Compound	Space group	System	Functional	Strain energy [meV/atom]	⟨σ∥⟩ (tension positive) [GPa]
Au2AsPO8	C2	+1.5% biaxial strain in the (001) plane	PBE	0.813	0.758